We ran r2SCAN meta-GGA on SrPd9Ge2 (space group I41/amd) and found that its density of electronic states at εF is 0.38 per eV per atom.
When Cu4MgGa2Al2O4(AsO4)4 (space group P1, no. 1) is calculated with r2SCAN+U, the density of electronic states at εF is 0.30 per eV per atom.
When rock-salt manganese mononitride is calculated with r2SCAN meta-GGA, the density of electronic states at εF is 0.30 per eV per atom.
When CaMg14Hf (space group P-6m2, no. 187) is calculated with r2SCAN meta-GGA, the density of electronic states at εF is 0.51 per eV per atom.
When Hf2CoSn2 (space group C2/m, no. 12) is calculated with r2SCAN meta-GGA, the density of electronic states at εF is 0.49 per eV per atom.
We ran r2SCAN meta-GGA on SrAu2Ga5 (space group C2/m, no. 12) and found that its density of electronic states at εF is 0.28 per eV per atom.
We ran r2SCAN meta-GGA on TiNi3Zn2 (space group P-3m1) and found that its density of electronic states at εF is 0.53 per eV per atom.
We ran r2SCAN meta-GGA on Hf6TiIn (space group P4/mmm, no. 123) and found that its density of electronic states at εF is 1.19 per eV per atom.
We ran r2SCAN meta-GGA on Hf2Cu3Ag (space group P4mm, no. 99) and found that its density of electronic states at εF is 0.37 per eV per atom.
We ran r2SCAN+rVV10 on YScSb2 (space group Pmmn, no. 59) and found that its density of electronic states at εF is 0.14 per eV per atom.
When Pd3TiSe4 (space group P-43m) is calculated with r2SCAN+rVV10, the density of electronic states at εF is 0.61 per eV per atom.
When Co3Ni3Rh2 (space group Pmmn, no. 59) is calculated with r2SCAN meta-GGA, the density of electronic states at εF is 0.68 per eV per atom.